Simulation summary

| Compound | Space group | System | Method | Remark | Result |
|---|---|---|---|---|---|
| CdTa2O6 | P42/mnm | - | MACE-MPA-0 (machine-learned potential) | - | mean atomic volume 12.8 Å³ per atom |
| C8H10N14O4 | P-1 | +1% biaxial strain in the (001) plane | r2SCAN+D3(BJ) | - | theoretical band gap Eg 2.20 eV |
| Al₂C₂Mo₅N | R3̄m | under 5 GPa pressure | TASK | - | theoretical band gap Eg 0.00 eV |
| CdInLiSe₃ | Cm | +1% biaxial strain parallel to (010) | DFT-PBEsol | - | mean atomic volume 26.8 Å³ per atom |
| Ga₇InSe₆Te₂ | P3m1 | +2.4% biaxial strain parallel to (0001), zero out-of-plane strain | HSE06+D3 | - | mean nearest-neighbour (NN) spacing 2.526 Å; shortest bond length from Ga to its first coordination sphere 2.452 Å; longest Ga bond length in the first coordination shell 2.632 Å |
| Co₉CuTaW | R3m | - | DFT-PBEsol | - | B0 256 GPa |
| AgIn₂NiPd₂ | P3m1 | +1% biaxial strain parallel to (112̄0) | DFT (r2SCAN) | - | mean atomic volume 16.4 Å³ per atom |
| TiAu6In | C2/m | - | DFT-PBEsol | - | mean atomic volume 17.3 Å³ per atom |
| AsS₂ | C2/m | uniaxial strain ∥ [010]: +1% | optPBE-vdW | - | mean atomic volume 24.5 Å³ per atom |
| AsBaO₆Sb | P312 | - | DFT (r2SCAN) | - | unit-cell edge length a 5.120 Å; cell length c 5.824 Å; mass density 5.400 g/cm3; mean nearest-neighbour (NN) spacing 1.962 Å |
| Cl₈Hg₂K₂Pd | C2/m | - | rVV10 | doubtful | me* 1.28 m0 |
| D019 SnTi₃ | P6₃/mmc | - | vdW-DF3-opt1 | doubtful: it includes the strain energy of another functional's geometry | ΔEf -0.33 eV/atom |
| YTiZr6Cu4 | I4mm | - | DFT-PBEsol | - | B0 107 GPa |
| ZrTi6Sn4 | R-3m | -2% biaxial strain in the (0001) plane | DFT-PBEsol | - | mean atomic volume 18.1 Å³ per atom |
| Bi₂Ti₆Zn | P6̄2m | using the Zr₆ZnBi₂ cell parameters | SOGGA11 | - | density of electronic states g(E) within roughly 0.2 eV on either side of the Fermi level 1.042 states/eV per atom |
| F₂GaO₈P₂Sr₂ | P2₁/c | +1.5% biaxial strain parallel to (001), zero out-of-plane strain | DFT-PBEsol | - | theoretical band gap Eg 0.00 eV |